DFT results

1. clean GaN(10-10) slab, surface Ga atom (bonded to 3 N, and to N of the adsorbate; 0.1 Å below the adsorbate-free surface's top heavy atom; one of 2 alike) beside intact adsorbed N2H4, coverage 1.01 per nm²: r²SCAN+rVV10 shortest bond length Ga-N 1.84 Å, longest bond length Ga-N 1.94 Å, bond length Ga-N (to the adsorbate) 2.18 Å